Simulation summary

Task: estimate the r2SCAN+U result for Ba₈V₇O₂₂ (#12).
Answer: Ba 5p orbital occupancy per atom 5.9, mean energy of the filled barium 5p states measured from the valence band edge -12.98 eV, V 3d orbital occupancy per atom 3.0, mean energy of the filled vanadium 3d states measured from the valence band edge -4.44 eV, O 2p orbital occupancy per atom 5.0 and mean energy of the filled oxygen 2p states measured from the valence band edge -4.53 eV

Q: What does r2SCAN give for HfRhPtGa (#119)?
A: The Ga 4s orbital occupancy per atom is 1.1, the centroid of the occupied Ga 4s PDOS (EF = 0) is -7.74 eV, the Ga 4p orbital occupancy per atom is 2.4 and the centroid of the occupied Ga 4p PDOS (EF = 0) is -4.14 eV.

Task: estimate the r2SCAN result for La2Mg6Ge3 (P-62m).
Answer: La 5d orbital occupancy per atom 2.4, centroid of the occupied La 5d PDOS (EF = 0) -2.04 eV, La 4f orbital occupancy per atom 0.2, centroid of the occupied La 4f PDOS (EF = 0) -1.41 eV, Ge 4s orbital occupancy per atom 1.6 and centroid of the occupied Ge 4s PDOS (EF = 0) -8.64 eV

Task: estimate the r2SCAN result for NaCu₄S₄ (#164).
Answer: Cu 3d orbital occupancy per atom 9.7, centroid of the occupied Cu 3d PDOS (EF = 0) -2.47 eV, S 3p orbital occupancy per atom 4.8 and centroid of the occupied S 3p PDOS (EF = 0) -4.40 eV